{"formula": "SrSi7N10", "sg": "Pc", "xc": "HSE06", "ion-clamped dielectric constant": 3.85, "refractive index": 1.96, "birefringence δ": 0.017, "reflectivity below the band gap": 0.105, "electronic dipole polarizability [Å³ per formula unit]": 24.7}
{"formula": "K2P2Si", "sg": "Ibam", "xc": "r²SCAN and r²SCAN+rVV10", "ion-clamped dielectric constant": 5.03, "ionic permittivity": 3.72, "refractive index": 2.24, "birefringence δ": 0.481, "reflectivity below the band gap": 0.147, "electronic dipole polarizability [Å³ per formula unit]": 18.2}
{"formula": "CeH2CP2O6", "sg": "C2/m", "xc": "HSE06", "ion-clamped dielectric constant": 3.41, "refractive index": 1.85, "birefringence δ": 0.159, "reflectivity below the band gap": 0.088, "electronic dipole polarizability [Å³ per formula unit]": 15.1}
{"formula": "Ag2CaF8Rh", "sg": "P2/m", "xc": "PBEsol+U", "remark": "has imaginary modes", "ion-clamped dielectric constant": 3.26, "refractive index": 1.81, "birefringence δ": 0.274, "reflectivity below the band gap": 0.083, "electronic dipole polarizability [Å³ per formula unit]": 19.2, "highest polar LO phonon frequency [cm⁻¹]": 623}
{"formula": "copper tungsten selenide", "sg": "P-42m", "xc": "HSE06", "ion-clamped dielectric constant": 6.12, "refractive index": 2.47, "birefringence δ": 0.336, "reflectivity below the band gap": 0.180, "electronic dipole polarizability [Å³ per formula unit]": 25.2}
{"formula": "AlInTe4Zn", "sg": "I-4", "xc": "HSE06", "ion-clamped dielectric constant": 7.69, "refractive index": 2.77, "birefringence δ": 0.002, "reflectivity below the band gap": 0.221, "electronic dipole polarizability [Å³ per formula unit]": 37.0}
{"formula": "SrZnSb", "sg": "C2/m", "xc": "r²SCAN and r²SCAN+rVV10", "ion-clamped dielectric constant": 12.7, "ionic permittivity": 6.52, "refractive index": 3.56, "birefringence δ": 0.688, "reflectivity below the band gap": 0.315, "electronic dipole polarizability [Å³ per formula unit]": 16.6}
{"formula": "LaMoO5", "sg": "P21/c", "xc": "r2SCAN", "remark": "has imaginary modes", "ion-clamped dielectric constant": 3.54, "refractive index": 1.88, "birefringence δ": 0.057, "reflectivity below the band gap": 0.094, "electronic dipole polarizability [Å³ per formula unit]": 12.6, "highest polar LO phonon frequency [cm⁻¹]": 967}
{"formula": "AsS2Te", "sg": "P1", "xc": "HSE06", "ion-clamped dielectric constant": 7.00, "refractive index": 2.65, "birefringence δ": 0.613, "reflectivity below the band gap": 0.204, "electronic dipole polarizability [Å³ per formula unit]": 18.5}
{"formula": "Gd2OS2", "sg": "P21/c", "xc": "HSE06", "ion-clamped dielectric constant": 5.65, "refractive index": 2.38, "birefringence δ": 0.078, "reflectivity below the band gap": 0.166, "electronic dipole polarizability [Å³ per formula unit]": 14.5}
{"formula": "BaLaCrO4", "sg": "I4mm", "xc": "HSE06", "ion-clamped dielectric constant": 4.54, "refractive index": 2.13, "birefringence δ": 0.053, "reflectivity below the band gap": 0.130, "electronic dipole polarizability [Å³ per formula unit]": 12.8}
{"formula": "calcium difluoride", "sg": "P42/mnm", "xc": "r2SCAN", "ion-clamped dielectric constant": 2.02, "ionic permittivity": 4.29, "refractive index": 1.42, "birefringence δ": 0.032, "reflectivity below the band gap": 0.030, "electronic dipole polarizability [Å³ per formula unit]": 2.88, "measured": "CaF2 (Fm-3m): size of the birefringence = 0.0025 (evaporated film, from columnar microstructure, optic axis normal to film); CaF2 (fluorite, Fm-3m): electronic permittivity = 2.06 (above 10^12 Hz); CaF2 (phase not stated): refractive index = 1.434 (bulk value)"}